DFT results

Within rev-vdW-DF2, I$_3$OP (space group Pmn2$_1$) is found to have a computed VBM–CBM gap of 1.68 eV.

Within DD-r2SCANH, Au$_3$NaTe$_4$Zr (space group P-42m) (-3.6% biaxial strain in (100), no Poisson relaxation) is found to have a computed VBM–CBM gap of 1.48 eV.

HfO$_3$Zn (space group R-3) was studied in r2SCANh, where its computed VBM–CBM gap equals 5.60 eV.

Cs$_2$NaP (space group P6$_3$/mmc) (constrained to the Rb$_2$NaP lattice) was studied in B1WC, where its computed VBM–CBM gap equals 1.50 eV.

Cr$_2$Mg$_2$O$_7$ (space group C2/m) (up-up-down spin configuration) was studied in BLYP+U, where its computed VBM–CBM gap equals 0.32 eV.

Al$_3$Cu$_2$Gd (space group P6/mmm) was studied in rMS-RPBEl, where its computed VBM–CBM gap equals 0.00 eV.

Within DFT-HSE06, Sr3Pd3Ga2Sn (space group Imm2) is found to have a computed VBM–CBM gap of 0.00 eV.

Within TPSS, HfN$_4$TiV$_2$ (space group Pmm2) (-1.6% uniaxial strain parallel to [001]) is found to have a computed VBM–CBM gap of 0.00 eV.

Within DFT-HSE06, F$_6$NaTa (space group Fm-3m) is found to have a computed VBM–CBM gap of 8.60 eV.

Within DFT-HSE06, MgPb$_3$S$_2$Se$_2$ (space group R3m) is found to have a computed VBM–CBM gap of 0.77 eV.

AlFe$_2$Ti (space group P4/mmm) (-2.25% biaxial strain in (100), no Poisson relaxation) was studied in PBEsol+SOC, where its computed VBM–CBM gap equals 0.00 eV.

CNb$_2$Pb (space group P6$_3$/mmc) (constrained to the Nb$_2$GaC lattice) was studied in DFT-r2SCAN, where its computed VBM–CBM gap equals 0.00 eV.

Within DFT-PBEsol, Ir$_2$Mo (space group P6/mmm) is found to have a computed VBM–CBM gap of 0.00 eV.

Within DFT-HSE06, C$_2$GaOTi$_4$ (space group P-6m2) is found to have a computed VBM–CBM gap of 0.00 eV.

OsTaTi$_2$ (space group P4/mmm) was studied in MS1, where its computed VBM–CBM gap equals 0.00 eV.

Within mTASK, Hg$_2$P$_4$SiSn (space group Fmm2) is found to have a computed VBM–CBM gap of 0.72 eV.

As2SnTeSe4 (space group P1) (on the lattice of Sb2SnTeSe4) was studied in DFT-HSE06, where its computed VBM–CBM gap equals 1.63 eV.

Within DD-r2SCANH, Al4SnSiS2 (space group I-4) is found to have a computed VBM–CBM gap of 1.40 eV.

Within HSE03, CdAuSb (space group P63mc) (on the lattice of MgAuSb) is found to have a computed VBM–CBM gap of 0.00 eV.

Within r2SCAN+rVV10, CdO$_2$Sn (space group Imma) is found to have a computed VBM–CBM gap of 0.90 eV.

Within DFT (LDA), Cd$_4$Pb$_2$Se$_3$Te$_3$ (space group Cm) (P = 4.5 GPa) is found to have a computed VBM–CBM gap of 0.46 eV.

Fe3Ge (space group Pm-3m) (+2% uniaxial strain along [001], other dimensions held) was studied in WC, where its computed VBM–CBM gap equals 0.00 eV.

Within DFT-r2SCAN, V$_2$W$_7$ (space group P-3m1) is found to have a computed VBM–CBM gap of 0.00 eV.

BiLa$_4$Te$_3$ (space group Cmmm) was studied in DFT-HSE06, where its computed VBM–CBM gap equals 0.00 eV.